Simulation summary

AgVO(AsO₄) (C2/c, #15) was studied in r2SCAN+U, where its mh* (9° from c) equals 3.7 m_e, its hole effective mass at 9° from the normal to the bc plane equals 5.4 m_e and its mh* (∥ b) equals 6.2 m_e.
Hg2BrF (Cm) was studied in r2SCAN+rVV10, where its mh at 21° to the (001) plane normal equals 0.57 m_e, its mh* (∥ b) equals 1.2 m_e and its effective mass of holes in the [10−1] direction equals 2.4 m_e.
BaAgAuGeS4 (C2) was studied in r2SCAN+rVV10, where its hole effective mass at 20° from the normal to the bc plane equals 0.30 m_e, its mh* (∥ b) equals 0.53 m_e and its mh* (20° from c) equals 0.65 m_e.
Within r2SCAN+rVV10, RbPSeS₂ (Immm, #71) is found to have a hole effective mass along [100] of 0.75 m_e, a mh* along c of 1.4 m_e and a mh* (∥ b) of 3.3 m_e.
Within r2SCAN+rVV10, NbOF₃ (P4₂/mnm, #136) is found to have a mh* along c of 0.54 m_e.
Na₃PaS₄ (P2/c, #13) was studied in DFT-r2SCAN, where its hole effective mass at 3° from [101] equals 1.7 m_e, its mh* (∥ b) equals 2.3 m_e and its hole effective mass at 2° from [10−1] equals 16 m_e.
BaAl₂O₄ (P2₁2₁2₁, #19) was studied in DFT-r2SCAN, where its mh* (∥ b) equals 2.4 m_e, its hole effective mass along [100] equals 7.5 m_e and its mh* along c equals 14 m_e.
Within r2SCAN+rVV10, CaCd₂Br₆ (C2/m, #12) is found to have a hole effective mass at 24° from [10−1] of 1.1 m_e, a hole effective mass at 17° from [101] of 2.1 m_e and a mh* (∥ b) of 2.5 m_e.
Ho₂Cu₂O₅ (Pna2₁, #33) was studied in DFT-r2SCAN, where its mh* along c equals 10 m_e, its hole effective mass along [100] equals 11 m_e and its mh* (∥ b) equals 18 m_e.
C8H10Cl2O2Ru (P-1) was studied in r2SCAN+rVV10, where its valence-band hole effective mass at an angle of 9° to a equals 2.7 m_e, its effective hole mass along a direction 8 degrees from the crystallographic b axis equals 6.8 m_e and its mh at 6° to the (001) plane normal equals 30 m_e.
C₁₃H₁₄ClNO₂S₂ (P2₁, #4) was studied in r2SCAN+rVV10, where its hole effective mass along [100] equals 6.8 m_e and its mh* (∥ b) equals 11 m_e.
LiIr(SO₄)₂ (C2/m, #12) was studied in DFT-r2SCAN, where its mh* (∥ b) equals 1.3 m_e.
Within DFT-r2SCAN, Na₃B₅O₈S (P2₁/c, #14) is found to have a mh* (∥ b) of 2.6 m_e and a mh* along c of 8.0 m_e.
C16H16N2O2 (P-1) was studied in r2SCAN+rVV10, where its effective hole mass along a direction 11 degrees from the crystallographic b axis equals 2.6 m_e, its mh* (7° from c) equals 3.5 m_e and its hole effective mass at 8° from the normal to the bc plane equals 10 m_e.
Within DFT-r2SCAN, NaLi₃Ce₂Se₆ (C2/m, #12) is found to have a mh* along c of 0.44 m_e and a mh* (∥ b) of 5.2 m_e.
Within r2SCAN+U+rVV10, Cs₃KV₂Br₉ (C2/m, #12) is found to have a hole effective mass at 12° from [101] of 6.6 m_e, a mh* (∥ b) of 41 m_e and a hole effective mass at 6° from [10−1] of 44 m_e.
Within DFT-r2SCAN, LiCa₂IO₆ (P2₁/c, #14) is found to have a mh* (∥ b) of 9.8 m_e, a valence-band hole effective mass at an angle of 2° to a of 11 m_e and a mh at 2° to the (001) plane normal of 14 m_e.
NaCaSb (P-62m, #189) was studied in r2SCAN+rVV10, where its ab-plane hole mass equals 1.9 m_e and its mh* along c equals 0.22 m_e.
Within r2SCAN+rVV10, Bi₃Te₂Cl₁₀ (P-1, #2) is found to have a mh* (∥ b) of 3.5 m_e, a mh at 11° to the (001) plane normal of 14 m_e and a valence-band hole effective mass at an angle of 11° to a of 22 m_e.
Zr₂(PO₄)₂(SO₄) (Cc, #9) was studied in DFT-r2SCAN, where its mh* along c equals 2.3 m_e and its mh* (∥ b) equals 17 m_e.
Sr₂LaSbO₆ (P2₁/c, #14) was studied in DFT-r2SCAN, where its mh at 12° to the (001) plane normal equals 2.6 m_e, its mh* (∥ b) equals 6.0 m_e and its valence-band hole effective mass at an angle of 12° to a equals 8.1 m_e.
KFeP2O7 (P21/c) was studied in r2SCAN+U, where its mh at 17° to the (001) plane normal equals 4.0 m_e, its mh* (∥ b) equals 4.8 m_e and its valence-band hole effective mass at an angle of 17° to a equals 6.2 m_e.
Li₃SrTcN₃ (R-3, #148) was studied in DFT-r2SCAN, where its ab-plane hole mass equals 1.7 m_e and its mh* along c equals 3.0 m_e.
narsarsukite (Na₂TiSi₄O₁₁) was studied in DFT-r2SCAN, where its mh* along c equals 18 m_e.